DFT results

According to LAK on r²SCAN geometries, Mg-substituted AlP (F-43m, 1.56% Mg occupancy on the Al site, 3.8×10²⁰ cm⁻³) (neutral dopants arranged periodically, fixed undoped r2SCAN cell, without spin-orbit interaction) (remark: not checked against measurements) has a shift of the valence band edge on doping (aligned at the host's cores) of 0.072 eV, a spectral weight kept by the valence band edge of 82 %, a share of the valence band edge on Mg of 1.0 %, a shift of the conduction band edge on doping (aligned at the host's cores) of 0.025 eV, a spectral weight kept by the conduction band edge of 99 % and a share of the conduction band edge on Mg of 0.2 %. According to TASK on r²SCAN geometries, AlAs (F-43m) with Zn on 3.12% of the Al sites (6.8×10²⁰ cm⁻³) (periodic array of neutral dopants, at the undoped r2SCAN lattice, no spin-orbit coupling) (remark: not checked against measurements) has a shift of the valence band edge on doping (aligned at the host's cores) of 0.123 eV, a spectral weight kept by the valence band edge of 92 %, a share of the valence band edge on Zn of 3.5 %, a shift of the conduction band edge on doping (aligned at the host's cores) of 0.069 eV, a spectral weight kept by the conduction band edge of 99 % and a share of the conduction band edge on Zn of 1.2 %. At the TASK on r²SCAN geometries level, Si$_{3}$Ge (space group P-4m2) in which Pb replaces 2.08% of the Si atoms (7.5×10²⁰ cm⁻³) (ordered alloy, charge-neutral dopants repeated periodically, Si_2Ge_2-coordinated site, cell at the pristine-host r2SCAN lattice, site symmetry mm2 (C2v), spin-orbit omitted) (remark: not checked against measurements; another form is close in energy, and other methods may prefer it) shows a shift of the valence band edge on doping (aligned at the host's cores) of 0.053 eV, a spectral weight kept by the valence band edge of 96 %, a share of the valence band edge on Pb of 3.7 %, a shift of the conduction band edge on doping (aligned at the host's cores) of 0.009 eV, a spectral weight kept by the conduction band edge of 97 % and a share of the conduction band edge on Pb of 1.1 %. According to TASK on r²SCAN geometries, 4H-SiC (space group P6₃mc) in which Mg replaces 2.78% of the C atoms (1.3×10²¹ cm⁻³) (periodic array of neutral dopants, site beside 4 Si (quasi-cubic), at the undoped r2SCAN lattice, site symmetry 1, no spin-orbit coupling) (remark: not checked against measurements; another form is close in energy, and other methods may prefer it) has a shift of the valence band edge on doping (aligned at the host's cores) of -0.132 eV, a spectral weight kept by the valence band edge of 87 %, a share of the valence band edge on Mg of 0.2 %, a shift of the conduction band edge on doping (aligned at the host's cores) of 0.150 eV, a spectral weight kept by the conduction band edge of 69 % and a share of the conduction band edge on Mg of 1.3 %. At the TASK on r²SCAN geometries level, In2O3 (Ia-3) with Ti on 1.56% of the In sites (4.8×10²⁰ cm⁻³) (periodic array of neutral dopants, site beside 6 O, at the undoped r2SCAN lattice, site symmetry 2, no spin-orbit coupling) (remark: not checked against measurements; another form is close in energy, and other methods may prefer it) shows a shift of the valence band edge on doping (aligned at the host's cores) of -0.019 eV, a spectral weight kept by the valence band edge of 96 %, a share of the valence band edge on Ti of 0.0 %, a shift of the conduction band edge on doping (aligned at the host's cores) of -0.002 eV, a spectral weight kept by the conduction band edge of 99 % and a share of the conduction band edge on Ti of 0.3 %. According to TASK on r²SCAN+rVV10 geometries, HfS$_{2}$:Nb (space group P-3m1) with Nb substituting 11.1% of Hf, [Nb_Hf] = 1.7×10²¹ cm⁻³ (non-SOC calculation, bulk layered phase, ordered array of charge-neutral dopants, undoped lattice constants from r2SCAN+rVV10) (remark: not checked against measurements; its carriers are neither clearly free nor bound) has a shift of the valence band edge on doping (aligned at the host's cores) of -0.010 eV, a spectral weight kept by the valence band edge of 100 %, a share of the valence band edge on Nb of 0.1 % and a spin splitting of the valence band edge (minority minus majority) of -0.009 eV. According to LAK on r²SCAN geometries, GaAlAs2 (P-4m2) with Zn on 12.5% of the Ga sites (1.4×10²¹ cm⁻³) (ordered alloy, periodic array of neutral dopants, at the undoped r2SCAN lattice, no spin-orbit coupling) (remark: not checked against measurements) has a shift of the valence band edge on doping (aligned at the host's cores) of 0.148 eV, a spectral weight kept by the valence band edge of 96 %, a share of the valence band edge on Zn of 4.1 %, a shift of the conduction band edge on doping (aligned at the host's cores) of 0.172 eV, a spectral weight kept by the conduction band edge of 95 % and a share of the conduction band edge on Zn of 2.8 %. According to HSE06 on r²SCAN+rVV10 geometries, 2H-WSe$_{2}$ (P63/mmc) substitutionally doped with antimony to 6.7×10²⁰ cm⁻³ (2.08% of the selenium sites) (non-SOC calculation, bulk layered phase, ordered array of charge-neutral dopants, undoped lattice constants from r2SCAN+rVV10) (remark: not checked against measurements) has a shift of the valence band edge on doping (aligned at the host's cores) of 0.101 eV, a spectral weight kept by the valence band edge of 97 %, a share of the valence band edge on Sb of 3.2 %, a shift of the conduction band edge on doping (aligned at the host's cores) of 0.019 eV, a spectral weight kept by the conduction band edge of 99 % and a share of the conduction band edge on Sb of 0.6 %. According to TASK on r²SCAN geometries, BAs (F-43m) with Si on 1.56% of the As sites (5.7×10²⁰ cm⁻³) (periodic array of neutral dopants, at the undoped r2SCAN lattice, no spin-orbit coupling) (remark: not checked against measurements) has a shift of the valence band edge on doping (aligned at the host's cores) of 0.075 eV, a spectral weight kept by the valence band edge of 98 %, a share of the valence band edge on Si of 1.6 %, a shift of the conduction band edge on doping (aligned at the host's cores) of 0.033 eV, a spectral weight kept by the conduction band edge of 100 % and a share of the conduction band edge on Si of 0.4 %. At the r²SCAN level, Ce-doped MgZnO$_{2}$ (Pmc2₁), 12.5% Ce_Mg, 2.6×10²¹ cm⁻³ (ordered-alloy model without spin-orbit coupling, periodic arrangement of neutral dopant atoms, undoped bulk r2SCAN cell dimensions) (remark: not checked against measurements) shows a shift of the valence band edge on doping (aligned at the host's cores) of -0.106 eV, a spectral weight kept by the valence band edge of 87 %, a share of the valence band edge on Ce of 0.4 %, a spin splitting of the valence band edge (minority minus majority) of 0.001 eV, a shift of the conduction band edge on doping (aligned at the host's cores) of -0.016 eV and a spectral weight kept by the conduction band edge of 88 %. At the LAK on r²SCAN geometries level, germanium-doped cubic BN (space group F-43m), 6.25% B-site substitution, 5.3×10²¹ cm⁻³ (neutral dopants arranged periodically, fixed undoped r2SCAN cell, without spin-orbit interaction) (remark: not checked against measurements) shows a shift of the valence band edge on doping (aligned at the host's cores) of -0.135 eV, a spectral weight kept by the valence band edge of 96 %, a share of the valence band edge on Ge of 1.9 %, a shift of the conduction band edge on doping (aligned at the host's cores) of -0.498 eV, a spectral weight kept by the conduction band edge of 97 % and a share of the conduction band edge on Ge of 16 %. At the HSE06 on r²SCAN+rVV10 geometries level, 2H-WSe$_{2}$ (P63/mmc) substitutionally doped with silicon to 6.7×10²⁰ cm⁻³ (2.08% of the selenium sites) (non-SOC calculation, bulk layered phase, ordered array of charge-neutral dopants, undoped lattice constants from r2SCAN+rVV10) (remark: not checked against measurements) shows a shift of the valence band edge on doping (aligned at the host's cores) of -0.066 eV, a spectral weight kept by the valence band edge of 90 %, a share of the valence band edge on Si of 1.2 %, a shift of the conduction band edge on doping (aligned at the host's cores) of 0.017 eV, a spectral weight kept by the conduction band edge of 96 % and a share of the conduction band edge on Si of 0.2 %.